At the DFT (PBEsol) level, Ta self-diffusion along the Σ7 (321)[-111] symmetric tilt grain boundary in bcc Ta (remark: the same calculation in r2SCAN missed its lab check; metastable, as the host can rebuild around the defect; may depend on the cell's width) shows an activation energy in the easiest direction minus the bulk's of -1.72 eV.
According to r2SCAN ΔSCF on r2SCAN+rVV10 geometries, a surface O atom (bonded to 3 Al, and to Ti of the adsorbate; level with the adsorbate-free surface's top heavy atom; O-Al 1.83 to 2.09 Å, O-adsorbate Ti 1.98 Å; one of 2 alike) beside intact adsorbed TiI4 on pristine α-Al2O3(0001) (coverage 0.73 per nm²) (remark: its lab check passed, but had no case like this; partly dissociated, with a bond stretched by over 18%; at best metastable, as a reacted form is lower) has a core-level O 1s binding energy (from the vacuum level of the adsorbate-free surface, calibrated to one measured line) of 536.19 eV, a core-level O 1s binding-energy shift (relative to the substrate's own line) of 0.85 eV, an initial-state part of the O 1s shift (relative to the substrate's own line) of 1.42 eV and a final-state (screening) part of the O 1s shift (relative to the substrate's own line) of -0.57 eV.
According to DFT (r2SCAN), AlN (wurtzite), O content 6.25% of anion sites, compensating cation vacancies 2.08% of cation sites ((0001) film at +1% biaxial strain, Al47N45O3 cell, uniform polarization reversal through the layered hexagonal structure) has a spontaneous polarization (half the charge switched along c) of 125.9 μC/cm².
At the PBEsol ΔSCF on r2SCAN geometries level, an O atom (bonded to 2 Hf at 2.03 to 2.16 Å and 1 Zr at 2.05 Å; 2.9 Å from the defect's centre; 4.2 Å into the orthorhombic Hf0.5Zr0.5O2 from the electrode's outer plane that the polarization points away from) at Al on Zr's site (3.1 Å into the orthorhombic Hf0.5Zr0.5O2 from the electrode's outer plane that the polarization points away from) in a stack of orthorhombic Hf0.5Zr0.5O2 sandwiched between two TiN(111) electrodes with 5.6 extra O/nm² (remark: atoms' shifts narrowly missed their lab check; one small model of the interface; the oxide has a head-to-head domain wall; the oxide's binding energies are probably too high) shows a core-level O 1s binding energy (from the Fermi level, calibrated to one measured line) of 531.22 eV.
According to RPBE on r2SCAN geometries, Zn at an Ti site in a-Ti35Al15N50 (mean over sites) (remark: not checked against measurements; a learned potential made the glass; other atoms move most in some hops; only 2 sites gave a value; sites were chosen for an easy hop of the host's atom) has a barrier to hop into a neighbouring Ti vacancy of 0.45 eV.
At the PBEsol in Quantum ESPRESSO on VASP's geometries level, a CuInP2S6-type monolayer of CuInP2Se6 (at -2% biaxial strain, uniform polarization reversal at fixed lattice) (remark: not checked against measurements) shows a switching barrier of 18.01 meV per 10-atom cell.
According to DFT (LDA), polar orthorhombic (Pca21) Hf0.5Zr0.5O2 with Y on 12.5% of the cation sites and F on 6.25% of the anion sites (stress-free, one quasi-random Hf14Zr14Y4O60F4 cell, lowest unconstrained path found for polarization reversal in 32 formula units) (remark: not checked against measurements) has a switching barrier of 31.2 meV per formula unit.
At the PBEsol on HSE06 geometries level, interstitial H (charge 0; spin moment 1 μB; 1.5 Å into the amorphous SiO2 from the interface at the Si face (0001) of 4H-SiC; nearest its centre are H at 0.0 Å, C at 1.1 Å and H at 1.7 Å) in a stack of nitrided SiO2 on the (0001) and (000-1) faces of 4H-SiC (remark: atoms' shifts narrowly missed their lab check; one small model of the interface; includes a wider rearrangement of the stack; atoms move off their sites) shows an initial-state C 1s binding-energy shift caused by the defect (one atom 1.1 Å from the defect's centre) of -0.83 eV, an initial-state Si 2p binding-energy shift caused by the defect (one atom 2.5 Å from the defect's centre, the lower in value of 2 sorts there) of -0.05 eV, an initial-state Si 2p binding-energy shift caused by the defect (one atom 2.5 Å from the defect's centre, the higher in value of 2 sorts there) of 0.07 eV, an initial-state O 1s binding-energy shift caused by the defect (one atom 2.5 Å from the defect's centre) of -0.07 eV, an initial-state C 1s binding-energy shift caused by the defect (one atom 2.8 Å from the defect's centre) of 1.55 eV and an initial-state Si 2p binding-energy shift caused by the defect (one atom 2.9 Å from the defect's centre) of -0.13 eV.
According to r2SCAN on HSE06 geometries, the Ni_i–Zn_Si pair in diamond cubic silicon (space group #227) (charge -1, spin 1/2, about Cs symmetry, nucleus: Si with 1 Ni at 2.30 Å and 4 Si at 2.35 to 2.45 Å, 2.3 Å from the atom with the most spin) has a net spin on the atom (in its Voronoi cell) of 0.062 electrons.
According to DFT (PBEsol), the band of the O-H stretch of weakly hydrogen-bonded OH bonded to Si (the lower in wavenumber of 2 such; one mode per cell) at the reacting site before the step O-SiMe3* + HfCl4 → O-HfCl3* + SiMe3Cl (earlier: SiMe3(NMe2) binds at O-H and loses NMe2 as HNMe2) on α-cristobalite SiO2(101) with 4.9 single silanols per nm² (1.6 nm² cell) has a mean length of the stretching bonds of 0.984 Å.
According to PBEsol on HSE06 geometries, the Mg_Zn–Ag_Zn pair in zincite (zinc oxide) (charge +1, spin 1, about C1 symmetry, nucleus: Zn with 4 O at 1.95 to 2.03 Å, 3.31 Å from the atom with the most spin) (remark: the isotropic part lacks core polarization) has an isotropic ⁶⁷Zn hyperfine coupling a of -3.91 MHz and an axial ⁶⁷Zn hyperfine coupling b (A∥ = a + 2b) of -0.57 MHz.
At the G0W0@ωB97X-D3(BJ)//ωB97X-D3(BJ) level, gaseous Si(NEtMe)(OMe)3 (name: (ethylmethylamino)trimethoxysilane) shows a binding energy of occupied level 7 (counted from the highest, with levels of like energy grouped) of 12.4 eV, a binding energy of occupied level 8 (counted from the highest, with levels of like energy grouped) of 12.8 eV, a binding energy of occupied level 9 (counted from the highest, with levels of like energy grouped) of 13.2 eV, a binding energy of occupied level 10 (counted from the highest, with levels of like energy grouped) of 13.8 eV, a binding energy of occupied level 11 (counted from the highest, with levels of like energy grouped) of 14.0 eV and a binding energy of occupied level 12 (counted from the highest, with levels of like energy grouped) of 14.9 eV.
According to DFT (PBEsol), O-deficient orthorhombic Pca2_1 HfO2 with uncompensated vacancies on 3.12% of the O sites ((111) film at 0% biaxial strain, Hf32O62 cell, uniform polarization reversal with the polar and spacer layers swapping roles) (remark: the same calculation in r2SCAN+rVV10 missed its lab check; another path to the same state is lower; real films switch at far lower fields) has an intrinsic coercive field from the path's steepest slope (forward) of 17.6 MV/cm and an intrinsic coercive field from the path's steepest slope (backward) of 13.9 MV/cm.
According to rev-vdW-DF2, the reaction N2H4* → 2 NH2* on Mo(110) precovered with 7.1 CO per nm² (1.12 nm² cell) (remark: this method missed its lab check on clean surfaces' barriers; any barrier to entering the layer is left out) has an energy of the transition state relative to the gas-phase reactant of -1.63 eV.
At the DFT (r2SCAN) level, a Zn atom (bonded to 4 O; 1.90 Å from the defect) at an O vacancy holding one H (charge +1; as H on metal; the missing O was bonded to 1 In and 2 Zn; nearest metals Zn at 1.9 Å, In at 1.9 Å, Zn at 1.9 Å, Ga at 3.5 Å and Ga at 3.7 Å) in amorphous In-Ga-Zn oxide (In:Ga:Zn = 1:2:1) (remark: such values missed their lab check; a learned potential made the glass; includes a lasting rearrangement of the glass) shows a quadrupole coupling C_Q of ⁶⁷Zn of -26.3 MHz and a field-gradient asymmetry η of 0.54.
At the DFT (r2SCAN) level, an O atom (bonded to 2 In and 2 Zn; 3.05 Å from the defect) at interstitial H (charge -1; as a hydroxyl; nearest metals In at 2.6 Å, In at 2.6 Å, In at 2.6 Å, Ga at 2.7 Å and Zn at 2.9 Å) in amorphous In-Ga-Zn oxide (In:Ga:Zn = 5:1:6) (remark: such values missed their lab check; a learned potential made the glass; it may ionize in a larger cell; metals trap two of the electrons, and in HSE06 such forms are almost never as stable as charge +1; includes a lasting rearrangement of the glass) shows a quadrupole coupling C_Q of ¹⁷O of 2.79 MHz and a field-gradient asymmetry η of 0.84.
At the hybrid DFT (HSE06) level, the Y_Hf–Al_Hf pair in monoclinic hafnia (charge -1, spin 1/2, about C1 symmetry, nucleus: O with 3 Hf at 2.10 to 2.15 Å and 1 O at 2.17 Å, 2.17 Å from the atom with the most spin) (remark: this charge is never the stable one) shows a net p spin on the atom (in its PAW sphere) of 0.370 electrons.
At the PBE0-D3(BJ)/SMD//B3LYP-D4 with no outer waters level, the aqueous conversion of [Cu(C10H13N2O8)]⁻ (distorted octahedral, doublet, ligand bound by 2 amine N and 4 carboxyl O, protonated at carboxyl O) to [Cu(C10H13N2O8)(H2O)]⁻ (square pyramidal, doublet, ligand bound by 2 amine N and 2 carboxyl O, protonated at carboxyl O) (balanced by liquid water; ligand, in any protonation state: ethylenediaminetetraacetate) (remark: not checked against measurements) shows a standard Gibbs energy change at 25 °C of 12.6 kJ/mol.
At the RPBE//rev-vdW-DF2 level, a SiHI2 surface species on the silicon termination of C54-TiSi2(111) with C6H6 preadsorbed at an areal density of 1.7 nm⁻² (1.82 nm² cell) (remark: the same calculation in rev-vdW-DF2 missed its lab check on clean surfaces) shows a formation energy (against HI(g), SiH4(g) and H2(g)) of -1.45 eV.
According to harmonic transition-state theory on RPBE//rev-vdW-DF2, the Rh(CH2CHCH2)(CO)2* → Rh(CO)2* + CH2CHCH2* step on MnP-type RhSi(011) (setting b < a < c) with Si termination and 12.6 Si atoms nm⁻² of precoverage (1.58 nm² cell) (remark: an adsorbed state may be short-lived; the search may have missed a lower arrangement of the layer; may be too fast, as any rise to the separated fragments isn't counted) has a log10 of the forward rate constant in s⁻¹ (200 °C) of 13.0, a log10 of the forward rate constant in s⁻¹ (300 °C) of 13.1 and a log10 of the forward rate constant in s⁻¹ (400 °C) of 13.1.
According to ωB97X-D3(BJ), the pre-reactive complex for gas-phase ligand exchange between Al(C2H5)F2 and Zn(C2H5)2 to form Al(C2H5)2F and Zn(C2H5)F (singlet) has a Zn-F distance (bond that the reaction forms) of 2.30 Å and a Zn-F Mayer bond order (bond that the reaction forms) of 0.17.
According to HSE06-D3(BJ)//r2SCAN+rVV10, the reaction PH3(g) + Cl* → PH2* + HCl(g) (exchange with a surface group; the molecule's H atom bonds to the surface group's Cl atom, and the rest of the molecule stays on the surface) at a surface In atom at the trench's edge on β2(2×4) InAs (001) slab with an otherwise bare surface (a neighbouring As bears H, 2.96 nm² cell) (remark: not checked against measurements) has an adsorption energy before reaction (negative if bound) of -0.97 eV, a reaction energy (from the separated reactants to the separated products) of 1.02 eV, a reaction energy (from the separated reactants to the separated products, at the best site found) of 0.58 eV, a reaction energy (from the separated reactants to the adsorbed products, before desorption) of 0.37 eV and a desorption energy of the gaseous product of 0.65 eV.
According to rev-vdW-DF2, the reaction of adsorbed MoCl4 with adsorbed SiI3 to adsorbed MoCl3 and adsorbed SiClI3 on Mo/Si-terminated tetragonal MoSi2(110) has a Mo-Cl distance in the transition state (breaking bond) of 3.45 Å, a Cl-Si distance in the transition state (forming bond) of 2.65 Å, a magnitude of the transition state's imaginary frequency (rigid slab) of 98 cm-1, a net Bader charge on the adsorbate in the transition state of -1.55 e and a zero-point correction to the forward barrier of -0.02 eV.
At the ωB97M-V//PBE0-D3(BJ) level, the gas-phase reaction GaH2(SiH3) → GaH + SiH4 (remark: not checked against measurements) shows a Gibbs energy of reaction at 500 K and 1 bar of 14 kJ/mol and a Gibbs energy of reaction at 700 K and 1 bar of -6 kJ/mol.
At the ωB97M-V/C-PCM//B3LYP-D4 level, the Si–Si bond-breaking reaction in H2O solution between the NH2O⁻ anion and an edge SiHF-Si unit of the H-saturated Si10 cage representing a silicon (100) facet (3 further explicit waters, etchant at 1 mol/L, associative path) (remark: this method missed its lab check) shows a Gibbs energy of the fourth transition state relative to the separated reactants (H transfer, 25 °C) of -22.9 kJ/mol and a Gibbs energy of the product complex relative to the separated reactants (25 °C) of -131.0 kJ/mol.
According to DFT (r2SCAN), a Zn atom (bonded to 3 O and 1 H; to 3 O without the defect; 1.78 Å from the defect) at an O vacancy holding one H (charge -1; as H on metal; the missing O was bonded to 2 Ga and 1 Zn; nearest metals Ga at 1.5 Å, Ga at 1.7 Å, Zn at 2.1 Å, Zn at 3.2 Å and Zn at 3.4 Å) in amorphous In-Ga-Zn-O (In:Ga:Zn = 1:1:2) (remark: such values missed their lab check; a learned potential made the glass; metals trap two of the electrons, and in HSE06 such forms are almost never as stable as charge +1) has a quadrupole coupling C_Q of ⁶⁷Zn of 36.2 MHz and a field-gradient asymmetry η of 0.12.
At the HISS level, an O_As center in zincblende aluminum arsenide (space group #216) (net spin 0 μB at charge +1 and 1 μB at charge 0) (remark: such barriers missed their lab check, and real ones can be far lower) shows a classical capture barrier from the configuration-coordinate curves (hole capture at charge 0) of 0.71 eV and a Marcus capture barrier (hole capture at charge 0) of 0.66 eV.
At the hybrid DFT (HSE06) level, Zn_Hf defect near the interface between amorphous HfO2 and the amorphous In3GaZn2O8 beneath it (0.9 Å into the amorphous HfO2 from interface 2, at a site bonded to 8 O) (remark: one site in one model; includes a wider rearrangement of the stack; involves a charge at which the stack's own anions bond to each other; not converged with the cell's size; this method missed its lab check) shows an effective correlation energy U (charge +1) of -0.24 eV.
At the PBEsol on r2SCAN geometries level, the recoil ejection of ZnF from the surface of reconstructed amorphous InGaZnO4 with OH, plus 3.4 HF per nm² (kick along the outward normal to the group ZnF as a whole with ligands that it shared with its neighbours, which has 3 Zn-O and 1 F-Zn bonds to the surface and whose Zn lies 1.29 Å below the highest atom, 1.16 nm² cell at 0 K) (remark: not checked against measurements; a learned potential made the glass) shows a frozen-atom removal energy (to take neutral ZnF far away with every atom frozen) of 7.52 eV.
According to rev-vdW-DF2, an ordered monolayer of the alkyne C12H5F17 (R-C≡CH → RCC* + ½ H2, R = 1H,1H,2H,2H-perfluorodecyl) on adsorbate-free Ru(0001) surface (remark: not checked against measurements; a small difference, which magnifies errors) has a reaction energy per added molecule (on going from 2.27 to 2.65 per nm², negative if favourable) of -3.9 eV and a reaction energy per added molecule (on going from 2.65 to 3.17 per nm², negative if favourable) of -3.1 eV.
At the r2SCAN on HSE06 geometries level, Mg on In's site next to N on O's site in bixbyite In2O3 (space group Ia-3) (charge +1, spin 1/2, on the In site with 6 O at a mean 2.19 Å, about C1 symmetry, nucleus: In with 5 O at 2.16 to 2.20 Å and 1 N at 2.27 Å, 2.27 Å from the atom with the most spin) shows a quadrupole coupling eQVzz/h of ¹¹⁵In of 119 MHz and a net spin on the atom (in its Voronoi cell) of -0.003 electrons.
According to HISS, an O vacancy near the interface of SiO2 on the polar faces of Al0.25Ga0.75N (1.4 Å into the amorphous SiO2 from interface 2, the N face, (000-1), of Al0.25Ga0.75N against SiO2, at a site bonded to 2 Si, Fermi level at the VBM of Al0.25Ga0.75N, against O2 molecules) (remark: one site in one model; not converged with the cell's size; not checked against measurements) has a formation energy (charge +2) of 0.56 eV.